Task: estimate the r2SCAN result for Vac(Cu)^{0} in SrCu2Sb2 (space group P4/nmm) (under Cu-rich growth conditions, 2a site at x = 0.75, y = 0.25, z = 0).
Answer: defect formation energy (no ionic relaxation) 0.24 eV and change in net magnetisation 0.0 μB

Task: estimate the r²SCAN with HSE06 band edges result for Vac(Zn) in CdZn4Se5 (space group I-4m2) (on the 4e position, fractional coordinates 0, 0, 0.39) (remark: further charges may be stable).
Answer: emission FWHM at room temperature for electron capture in charge state -1 0.35 eV

Task: estimate the r²SCAN with HSE06 band edges result for N(O) in laurionite-type Pb(OH)I (host decomposition products as atomic reservoirs).
Answer: formation energy for EF in the middle of the band gap 2.25 eV

Q: What does r²SCAN with HSE06 band edges give for Li(Mg) in MgZn2O3 (space group Imm2) (remark: further charges may be stable)?
A: The no-phonon line energy for electron trapping by the defect in charge state 0 is 2.31 eV, the relaxation energy for electron capture in charge state 0 is 0.69 eV, the avg. phonon energy (e⁻ capture at q = 0) is 52 meV, the lower-bound Huang-Rhys factor for capture of an electron by the defect with charge 0 is 13.3, the classical barrier for nonradiative electron capture in the 0 charge state is 0.95 eV and the photoluminescence peak energy for radiative recombination of a conduction-band electron with the defect in charge state 0 is 1.62 eV.

Q: What does HSE06 give for a vanadium-on-Hf substitution in Ca2Hf7O16 (space group R-3) (Wyckoff site 3a, x = 0, y = 0, z = 0)?
A: The E(+/0) - E_VBM is 1.85 eV, the E_CBM - E(+/0) is 4.13 eV, the E(0/-) - E_VBM is 2.87 eV, the E_CBM - E(0/-) is 3.10 eV, the E(-/2-) - E_VBM is 4.55 eV and the E_CBM - E(-/2-) is 1.43 eV.

Task: estimate the r²SCAN with HSE06 band edges result for Vac(In) in normal spinel MgIn2S4 (remark: further charges may be stable).
Answer: number of unpaired spins in charge state +3 0.00, number of unpaired spins in charge state +2 1, number of unpaired spins in charge state +1 0.00, number of unpaired spins in charge state -1 0.00 and number of unpaired spins in charge state -3 0.00

Task: estimate the r2SCAN result for a (010)-oriented La3Pd4Si4 surface (space group Immm) (La3Pd4Si4-terminated, with La3Pd4Si4 beneath).
Answer: γ_surf 1.3 J/m²

Q: What does r2SCAN give for a (10-14)-oriented CaBi2PdO6 surface (space group R3) (O-terminated, with O, O and 2 Bi beneath, from the bulk band edges)?
A: The ionization energy is 6.0 eV.